Formula & Symmetry & Functional & Result \\
\hline
Ho4 Sb3 & I$\bar{4}$3d & r2SCAN+rVV10 & mean Bader basin volume (Ho) 18.6 Å³; mean Bader basin volume (Sb) 37.5 Å³ \\
Na2 Pa1 Po3 & C2/m & r2SCAN+rVV10 & electron density of states mass 15 m_e; effective density of conduction states at 300 K 1.4e+21 per cm³; distance to the next conduction band of its spin 0.00 eV; hole density of states mass 30 m_e; effective density of valence states at 300 K 4.1e+21 per cm³; distance to the next valence band of its spin 0.76 eV \\
Pt1 Si1 Ti1 & P2$_1$/m & DFT (r2SCAN) & resistivity times mean free path along worst axis 73.8 ×10⁻¹⁶ Ω m² \\
Au1 I3 K1 & P2$_1$/c & hybrid DFT (HSE06) & calculated least direct gap 0.87 eV; calculated band gap with spin-orbit coupling 0.69 eV; calculated least direct gap with spin-orbit coupling 0.69 eV \\
Nb1 O6 Sr1 V1 & P3 & DFT (r2SCAN) & mean electron mass 11.00 electron masses \\
F5 Fr3 O1 V1 & I4mm & r2SCAN+U & nearest neighbours (V–O) 1.65 Å; nearest neighbours (V–F) 1.94 Å; nearest neighbours (Fr–F) 2.85 Å \\
Hf1 Ni2 Sn2 Zr1 & Pm & DFT (r2SCAN) & volume 18.9 Å³ per atom \\
Bi2 Sc1 Te6 Tl3 & C2/m & r2SCAN+rVV10 shifted to the HSE06 gap & refractive index at long wavelengths 4.09; electronic permittivity 16.7; refractive index at 589 nm 6.68; birefringence at long wavelengths 0.010; birefringence at 589 nm 0.877; onset of direct absorption at 1 per μm 1.38 eV \\
CuScS2 & P2/m & r2SCAN+SOC & valence spin splitting 0.00 meV; valence spin splitting coefficient α 0.00 eV Å; conduction spin splitting 0.00 meV; conduction spin splitting coefficient α 0.00 eV Å \\
Au14 Ge1 Mg1 & Amm2 & DFT (r2SCAN) & nearest neighbours (Au–Ge) 2.82 Å; nearest neighbours (Mg–Au) 2.84 Å; nearest neighbours (Au–Au) 2.88 Å \\
Ge4 La1 Mn4 Y1 & P4/mmm & DFT (r2SCAN) & plasma frequency 1.76 eV; rms Fermi velocity 1.99 ×10⁵ m/s; resistivity times mean free path 35.9 ×10⁻¹⁶ Ω m²; lowest plasma frequency 1.76 eV; highest plasma frequency 1.77 eV; resistivity times mean free path along best axis 33.8 ×10⁻¹⁶ Ω m² \\
Ce2ReC2 & Pnma & DFT (r2SCAN) & plasma frequency 1.65 eV; rms Fermi velocity 1.47 ×10⁵ m/s; resistivity times mean free path 29.7 ×10⁻¹⁶ Ω m²; lowest plasma frequency 0.91 eV; highest plasma frequency 2.04 eV; resistivity times mean free path along best axis 20.8 ×10⁻¹⁶ Ω m² \\
Ga3 Hf2 Zn1 & Cmmm & DFT (r2SCAN) & unscreened plasma energy of free electrons 5.08 eV; least unscreened plasma energy over polarisations 4.31 eV; lowest plasmon 15.03 eV; sunlight absorbed by an opaque piece 44 %; daylight through a 10 nm film 20 %; width of hyperbolic range 0.00 eV \\
Al3 Hf2 Mn1 & R$\bar{3}$m & DFT (r2SCAN) & net moment 0.00 μB per atom \\
layered perovskite dipotassium manganese tetrafluoride & - & r2SCAN+U & mean electron mass 0.56 electron masses \\
F5 Ni3 O1 & P1 & r2SCAN+U shifted to the HSE06 gap & onset of direct absorption at 1 per μm 3.01 eV; calculated onset above band gap 0.15 eV; onset of direct absorption at 10 per μm 3.56 eV; direct absorption at 589 nm 0.00 per μm; efficiency of an ideal solar cell 0.5 μm thick by direct absorption 3.5 % \\